rev-vdW-DF2 predicts that the reaction (CH3)2NNH2* → CH3N(CH2)NH2* + H* on Rh(111) precovered with 2.5 Me-amd per nm² (1.57 nm² cell, Me-amd: N,N'-dimethylacetamidinate) has a carbon-hydrogen distance in the activated complex (bond being broken) of 1.57 Å, a modulus of the imaginary harmonic frequency of the transition structure on a rigid slab of 831 cm^-1, a Q_ads^TS (Bader, net) of 0.15 e and a ZPE correction to the forward barrier of -0.17 eV. rev-vdW-DF2 gives the reaction IrCp(CO)2* → Ir(cyclo[CCHCHCHCH])(CO)2* + H* on Ir(211) precovered with 1.6 (Cp) per nm² (cell cross-section 1.82 nm^2) a carbon-hydrogen distance in the activated complex (bond being broken) of 1.57 Å, a modulus of the imaginary harmonic frequency of the transition structure on a rigid slab of 800 cm^-1, a Q_ads^TS (Bader, net) of -0.42 e and a ZPE correction to the forward barrier of -0.12 eV. rev-vdW-DF2 predicts that the loss of one H atom from adsorbed CH₂C(C)CH₂ to the Al/Ru-terminated RuAl(110) surface, leaving CH₂C(C)CH* and H* has a carbon-hydrogen distance in the activated complex (bond being broken) of 1.60 Å, a modulus of the imaginary harmonic frequency of the transition structure on a rigid slab of 858 cm^-1, a Q_ads^TS (Bader, net) of -1.41 e and a ZPE correction to the forward barrier of -0.16 eV.